First-principles data

amorphous In-Ga-O with In:Ga = 2:1, O atom (bonded to 2 In and 2 Ga; 3.91 Å from the defect) at interstitial H (charge +1; as a hydroxyl; nearest metals Ga at 2.4 Å, Ga at 2.4 Å, Ga at 2.4 Å, In at 2.8 Å and In at 2.9 Å)
functional: LAK on r²SCAN geometries
remark: such values missed their lab check; a learned potential made the glass
quadrupole coupling C_Q of ¹⁷O: 3.21 MHz

a single Rh adatom at a close-packed step of Al(100)
functional: transition-state theory on r²SCAN+rVV10
remark: this method missed its lab check on barriers; the adatom is metastable, as it's lower once it enters or rearranges the surface; the prefactor is assumed, and may be tenfold off
rate per path of hopping along the step's foot (25 °C): 1.6 s⁻¹
rate per path of hopping along the step's foot (100 °C): 440 s⁻¹
rate per path of hopping along the step's foot (250 °C): 270000 s⁻¹
rate per path of hopping along the step's foot (400 °C): 9.3e+06 s⁻¹

α-Al2O3 in R-3c, Zn on Al's site next to Zr on Al's site, charge +1, spin 1/2, about C1 symmetry, nucleus: O with 3 Al at 1.86 to 2.02 Å, with the most spin
functional: HSE06
isotropic ¹⁷O hyperfine coupling a: -47.5 MHz
axial ¹⁷O hyperfine coupling b (A∥ = a + 2b): -107 MHz
quadrupole coupling eQVzz/h of ¹⁷O: -11.7 MHz
field-gradient asymmetry η: 0.29
net spin on the atom (in its Voronoi cell): 0.677 electrons
net s spin on the atom (in its PAW sphere): 0.011 electrons

CH2CC(a) → CHCC(a) + H(a) on Ti5Si3(0001)-Si/Ti
functional: rev-vdW-DF2
remark: the program warned about an electronic state
C-H distance in the transition state (breaking bond): 1.71 Å
magnitude of the transition state's imaginary frequency (rigid slab): 919 cm-1
net Bader charge on the adsorbate in the transition state: -2.62 e
zero-point correction to the forward barrier: -0.16 eV

amorphous Ga-Zn-O with Ga:Zn = 1:2, O atom (bonded to 1 Ga and 2 Zn; 3.81 Å from the defect) at an O vacancy holding two H (charge 0; as two H on metals; the missing O was bonded to 1 Ga and 3 Zn; nearest metals Ga at 1.8 Å, Zn at 2.1 Å, Zn at 2.2 Å, Zn at 3.1 Å and Zn at 3.2 Å)
functional: r2SCAN
remark: not checked against measurements; a learned potential made the glass; includes a lasting rearrangement of the glass; with the core hole its sign may differ
initial-state O 1s binding-energy shift (relative to its element's mean in the defect-free film): -0.06 eV
initial-state O 1s binding-energy shift (relative to the same atom without the defect): 0.02 eV

RuCp2 adsorbed on GaN(10-10), with one F on each top Ga and one H on each top N, molecular adsorption, coverage 1.01 nm⁻²
functional: rev-vdW-DF2//r²SCAN+rVV10
remark: not checked against measurements; the gap nearly closes, so it's sensitive to the cell and method
adsorption energy (negative if bound): -0.48 eV

rhombohedral barium titanium oxide, H_{i} center, each chemical potential set to the energy per atom of the pure element
functional: HSE06
remark: a lower state may be missing; not checked against measurements
formation energy with Fermi level in mid gap: -0.28 eV

graphene (free-standing) with a divacancy whose 4 rim atoms are N instead of C, plus one Ne atom, in the physisorbed state
functional: r²SCAN+rVV10
net spin moment: 0.00 μB